Q: What does optB88-vdW//rev-vdW-DF2 give for the loss of one Cl atom from adsorbed MoO(CH3)Cl to the Mo(110) surface, leaving MoO(CH3)* and Cl* (remark: this method puts whole depositions too far uphill)?
A: The ΔrE for separately adsorbed species is -0.58 eV.

Q: What does rev-vdW-DF2//r²SCAN+rVV10 give for the reaction N-AlMe(OiPr)* + H → N-AlMe* + iPrOH (ligand's removal by a hydrogen atom; following N-H* + AlMe2(OiPr) → N-AlMe(OiPr)* + CH4; the grafted Al is bonded to one N and one NH2 of the surface) on NH2/H-terminated AlN(10-10), with one NH2 per surface Al and one H per surface N (0.93 nm² simulation cell) (remark: not checked against measurements)?
A: The Ea from the adsorbed state is 0.51 eV, the transition-state energy relative to the separated reactants is 0.17 eV, the reverse activation barrier measured from the adsorbed final state is 0.10 eV and the ΔE‡_overall, largest rise from any state to a subsequent one, desorption step included is 0.77 eV.

Task: estimate the HSE06+rVV10 on r²SCAN+rVV10 geometries result for single Zn atom on free-standing monolayer 1H-MoS2 with a V_MoS3 vacancy complex (one Mo and three neighbouring S, cut from the upper face) (remark: the same calculation in r2SCAN+rVV10 missed its lab check).
Answer: E_bind at the most favourable binding site, free-atom reference, positive when bound 1.77 eV and most favourable site energy, adatom on the perfect sheet taken as zero -1.56 eV

Task: estimate the HSE06 on r²SCAN geometries result for SiGe (F-43m) with P on 3.12% of the Si sites (7.3×10²⁰ cm⁻³) (ordered alloy, periodic array of neutral dopants, at the undoped r2SCAN lattice, no spin-orbit coupling) (remark: not checked against measurements).
Answer: folding-corrected band slope dE/dk at the Fermi surface relative to the undoped band's 0.95, Bloch spectral weight of the unfolded band at the Fermi level EF 79 %, phosphorus admixture in the band at the Fermi energy 6.8 % and wavefunction weight of the undoped band on the replaced atom at kF 1.5 %

Q: What does HSE06 hybrid DFT give for wurtzite Al0.75Sc0.25N co-doped with Ca (8.33% of cation sites) and Zr (8.33% of cation sites) (σ = 0, single SQS configuration, Al28Sc12Zr4Ca4N48) (remark: not checked against measurements)?
A: The lattice constant a is 3.338 Å and the cell parameter c is 5.024 Å.

Task: estimate the r²SCAN + one-dimensional multiphonon theory with HSE06 coupling result for interstitial Rh in monoclinic HfO2 in P21/c (net spin 1 μB at charge +2 and 0 μB at charge +1) (remark: the host also self-traps holes; depends on where the coupling is taken; such values missed their lab check badly, and real capture can be far faster).
Answer: σp (direct multiphonon, 300 K, q = +1) 5.8e-19 cm²

Q: What does RPBE//rev-vdW-DF2 give for the reaction Co(tmeda)(C2H5)Cl* → Co(tmeda)(C2H4)Cl* + H* on Al/Co-terminated CoAl(110) (tmeda: tetramethylethylenediamine) (remark: the program warned about an electronic state)?
A: The Ea from the adsorbed reactant is 0.40 eV.

Q: What does DFT (PBEsol) give for an extra B atom at an interstitial site in an amorphous HfO2 stack between TiN(001) electrodes, O-enriched by 5.2 per nm² (2.4 Å from the outermost atomic plane of the electrode at interface 1, 8.6×10¹³ cm⁻²) (remark: one site in one model)?
A: The number of electrons donated to the metal gate by the defect, Bader partitioning is 1.09 and the Bader partial charge of B is 2.34 e.

Q: What does ωB97M-V//PBE0-D3(BJ) give for the gas-phase reaction Zr(nPr)(NMe2)3 → Zr(NMe2)3 + nPr (remark: not checked against measurements)?
A: The bond dissociation enthalpy, ΔH_298 is 294.8 kJ/mol, the ΔG_rxn at 298 K and 1 bar is 238 kJ/mol, the ΔG_rxn at 500 K and 1 bar is 198 kJ/mol and the ΔG_rxn at 700 K and 1 bar is 158 kJ/mol.

Task: estimate the r²SCAN+rVV10 result for the reaction O-H* + Ru(EtCp)2 → O-Ru(EtCp)* + EtCpH (Ru(EtCp)2 = bis(ethylcyclopentadienyl)ruthenium) on methylated amorphous SiO2 (a model of SiOCH), with 2.8 Si-CH3 and 1.4 OH per nm² (1.45 nm² cell) (remark: one patch of a glass that a learned potential made; the slab may have a lower form).
Answer: product-state length of the newly formed Ru–O bond 1.93 Å

Task: estimate the r²SCAN molecular dynamics result for the Ge primary knock-on atom (PKA) in Ge in Fd-3m (144-atom cell, T = 0 K, struck atom bound to 4 Ge atoms, initial momentum tilted about 3° from [-1-1-1] and 69° from the direction of a bonding partner, Ge atom 4.2 Å forward along the recoil axis at a lateral offset of 2.1 Å) (remark: not checked against measurements).
Answer: TDE for any surviving defect 9.52 eV and threshold displacement energy for Frenkel pair formation (not necessarily involving the struck atom) 9.52 eV

Q: What does r2SCAN meta-GGA give for an O atom (bonded to 3 Ga; 2.98 Å from the defect) at an O vacancy (charge 0; the missing O was bonded to 1 In and 2 Ga; nearest metals In at 1.1 Å, Ga at 1.5 Å, Ga at 3.2 Å, Ga at 3.3 Å and Ga at 3.4 Å) in a-InGaZnO (In:Ga:Zn = 1:4:1) (remark: not checked against measurements; a learned potential made the glass; includes a lasting rearrangement of the glass; with the core hole its sign may differ)?
A: The O 1s XPS binding energy shift (initial-state approximation) referenced to the mean of all O sites in the defect-free film is 0.51 eV and the initial-state ΔBE(O 1s) vs. the same atom without the defect is -0.43 eV.